Simulation summary

| Crystal | Space group | System | Method | Remark | Density of states within about 0.2 eV of the Fermi level [states/eV per atom] |
|---|---|---|---|---|---|
| HfAgCuIn | - | (110) film, about 14 Å thick, with Li for the outermost Ag | PBEsol | doubtful | 0.473 |
| TiPdIn(10-10) surface | P6_3/mmc | 16.0 Å film | r2SCAN+D3(BJ) | - | 0.842 |
| ordered Hf0.5Ti1.5Pd(110) surface | P4mm | 6.6 Å film | PBEsol | - | 1.599 |
| Ag2Zn3Ga2(001) surface | C2/m | 6.5 Å film | HSE06 | - | 0.266 |
| TaPdTe2 | P2_1/c | free-standing 2D crystal, 1 layer | rVV10 | - | 0.540 |
| MoCoNi2Si5(100) surface | Imm2 | 3.8 Å film | LDA | - | 0.775 |
| V3Mo3Si2(10-10) surface | R32 | 7.8 Å film | HSE06 | - | 0.547 |
| Sr3Mg2Al4(010) surface | C2/m | 4.8 Å film | vdW-DF3-opt1 | - | 0.590 |